DFT results

Compound	System	Method	Remark	Result
surface step MoO(OH)Br2* + H* ⟶ MoOBr2* + H2O* on Mo5Si3(110) terminated by Si	-	optB88-vdW//rev-vdW-DF2	this method puts whole depositions too far uphill	reaction energy (each species adsorbed separately) 0.92 eV
hydrogen transfer from cyclo[CH2CH2CH2CH2CH2CH2CH2CH2]* to the mixed Al–Cu-terminated η2-CuAl(001) surface (axes b < c < a), giving cyclo[CH2CH2CH2CH2CH2CH2CH2CH]* + H*	-	rev-vdW-DF2	not checked against measurements	reaction energy (each species adsorbed separately) 0.01 eV
α-cristobalite SiO2(101) with 4.9 single Si-OH groups per nm²	etch step (*O)3SiF + HF(g) + NH3(g) → (*O)2SiF2 + *OH + NH3(g) (HF breaking the Si-O back bond, with NH3 as the proton's relay), surface unit cell of 1.63 nm²	RPBE//r²SCAN+rVV10	not checked against measurements	reaction energy (from the separated reactants to the separated products) 0.43 eV; reaction energy (from the separated reactants to the separated products, at the best site found) -0.07 eV; reaction energy (from the separated reactants to the adsorbed products, before desorption) 0.28 eV
GaAs (110) surface, otherwise clean	reaction CH3* + H* → CH4(g) (recombinative desorption) at two bonded surface atoms (Al-CH3 and As-H), surface cell area 1.35 nm²	r²SCAN+rVV10	not checked against measurements	reaction energy (to the separated products) 0.12 eV; reaction energy (to the adsorbed products, before desorption) -0.07 eV; desorption energy of the gaseous product 0.20 eV
the reaction MoH2Cp2* + H* → MoHCp2* + H2* on Mo(110)	-	optB88-vdW//rev-vdW-DF2	this method puts whole depositions too far uphill; an adsorbate's ring lies on the surface, and has nearly left its metal	reaction energy (each species adsorbed separately) 0.80 eV
Nb(110) surface, no adsorbates or surface termination groups	reaction TiCl4 → TiCl3* + Cl* (dissociative adsorption), surface cell area 1.23 nm²	RPBE//r²SCAN+rVV10	not checked against measurements; a structure isn't fully relaxed	reaction energy (from the separated reactants to the product, at the best site found) -2.25 eV
the reaction CH3C(CH2)(CH3)N* → CH3C(CH2)CH3* + N* on Si-terminated Mo3Si(110) precovered with 14.8 Si per nm²	1.35 nm² cell	optB88-vdW//rev-vdW-DF2	not checked against measurements; the surface itself rearranges; an adsorbed state may be short-lived; the layer rearranges into a higher form than its reference, and a lower one may exist; the layer rearranges into a lower form than its reference; the layer has a lower arrangement that the search missed	reaction energy (each species adsorbed separately) -0.40 eV
Co–Cl bond cleavage CoCl* → Co* + Cl* on the Co/Si-terminated (110) face of CoSi2	-	RPBE//rev-vdW-DF2	this method puts whole depositions too far uphill	reaction energy (each species adsorbed separately) -0.55 eV
the reaction Ru(CH3)Cl3* + H* → RuCl3* + CH4* on Al/Ru-terminated RuAl(110)	-	RPBE//rev-vdW-DF2	this method puts whole depositions too far uphill	reaction energy (each species adsorbed separately) 0.44 eV
Ge(100)-(2×1) slab fully F-capped at the dimers, one F per dimer atom	etch step (*Ge)GeF3 + Br(g) → *Ge• + GeBrF3(g) (Br• breaking the last Ge-Ge back bond; once the site has reacted with 2 F2), surface unit cell of 1.28 nm²	r²SCAN+rVV10	not checked against measurements; other bonds change too; without the halogen atom's spin-orbit coupling	reaction energy (from the separated reactants to the separated products) -0.98 eV; reaction energy (from the separated reactants to the adsorbed products, before desorption) -1.73 eV
reaction Ti(CH3CH(CH3)O)4* → Ti(CH3CH(CH3)O)3* + CH3CH(CH3)O* on Si-terminated C54-TiSi2(111)	-	rev-vdW-DF2	this method puts whole depositions too far uphill	reaction energy (each species adsorbed separately) -0.07 eV
H scission step SiHOC(CH3)(CHC(CH3)(O))* → SiOC(CH3)(CHC(CH3)(O))* + H* on the (111) facet of Pt	-	optB88-vdW//rev-vdW-DF2	not checked against measurements	reaction energy (each species adsorbed separately) 0.12 eV
SrTiO3 in the amorphous state	reaction Sr-O + HCl → Sr-Cl + H-O of one molecule with one Sr-O bond, averaged over 3 representative bonds	r²SCAN+rVV10	this method missed its lab check on reaction energies; a learned potential made the glass; the search is unsure in glasses with a metal; at some sites the attacked bond doesn't fully break; at some sites it includes a lasting rearrangement of the glass	reaction energy (from the free gas and the empty glass, negative if favourable) -0.41 eV
conversion of surface-bound WO2Cl2 and AlH2 into surface-bound AlH2Cl and WO2Cl on W(110)	-	r²SCAN+rVV10//rev-vdW-DF2	this method puts whole depositions too far uphill; a pose with a barely broken bond is lower	reaction energy (each species adsorbed separately) -0.81 eV
CH3CH(CH2)CH3(a) → CH3C(CH2)CH3(a) + H(a) on the Al-terminated (100) face of NiAl	-	rev-vdW-DF2	not checked against measurements	reaction energy (each species adsorbed separately) -0.30 eV
NH2/OH/NH-terminated a-Si2N2O (1.7, 3.4 and 3.4 groups/nm², respectively)	etch step (*NH)2(*O)Si(OH) + HF(g) → (*NH)2SiF(OH) + *OH (HF breaking the Si-O back bond), at the Si atom initially bonded to two O (1.62, 1.66 Å) and two N (1.70, 1.73 Å), 1.66 Å bond cleaved, 1.18 nm² surface cell	r²SCAN+rVV10	not checked against measurements; one patch of a glass that a learned potential made; one site of one small amorphous model; the product has a lower form; the surface is metastable, as it has a lower form	reaction energy (from the separated reactants to the product, at the best site found) -0.85 eV